First-principles data

[SCC-DFTB (tight binding)] hcp silver (0001) surface, film 11.7 angstroms in thickness: surface energy σ = 1.1 J/m²; vs measured: Ag (Fm-3m): mean surface energy 1.14 J/m² (crystal-vapour)
[PBEsol] orthorhombic NbVO4 [No. 44] (remark: doubtful): DOS near EF (about ±0.2 eV) = 0.218 states/eV per atom, spin polarization around the Fermi energy = 85.60 %
[r²SCAN] Cs2TiBrICl4 [I4mm], (100) surface, 11.1 Å film: IP = 6.4 eV
[LDA] HfSnSiGeO8 [Cm] (remark: doubtful: it includes the strain energy of another functional's geometry): formation energy per atom = -2.6 eV/atom